Calculated properties

Within PBE, ordered Na₃OBr₀.₅I₀.₅ (space group P4/mmm) ((100)-plane biaxial strain: +0.5%) is found to have a lattice constant c of 9.397 Å, a density of 3.040 g/cm³, a mean distance to the nearest neighbour of 2.525 Å, a shortest distance from I to its first shell of neighbours of 3.309 Å, a longest distance from I to its first shell of neighbours of 3.370 Å and a strain normal to the (100) plane of -0.288 %.
Within PBE, ordered Hg₀.₆Zn₀.₄Se₀.₄Te₀.₆ (space group R3m) (uniaxial [112̄0] strain of -2.4%) is found to have a lattice constant c of 55.06 Å, a density of 6.803 g/cm³, a mean distance to the nearest neighbour of 2.662 Å, a shortest distance from Se to its first shell of neighbours of 2.483 Å, a longest distance from Se to its first shell of neighbours of 2.726 Å and a mean transverse strain of 0.778 %.
CrFeAl₂Ge₂ (space group P4̄m2) ((100)-plane biaxial strain: +1%) was studied in PBEsol, where its lattice constant c equals 5.804 Å, its density equals 5.789 g/cm³, its mean distance to the nearest neighbour equals 2.508 Å, its shortest distance from Al to its first shell of neighbours equals 2.550 Å, its longest distance from Al to its first shell of neighbours equals 2.758 Å and its strain normal to the (100) plane equals -0.779 %.
VMoCl₆ (space group P3̄1m) ((101̄0)-plane biaxial strain: -1%) was studied in rVV10, where its lattice constant c equals 5.782 Å, its density equals 3.213 g/cm³, its mean distance to the nearest neighbour equals 2.405 Å, its shortest distance from V to its first shell of neighbours equals 2.398 Å, its longest distance from V to its first shell of neighbours equals 2.402 Å and its strain normal to the (10-10) plane equals 0.534 %.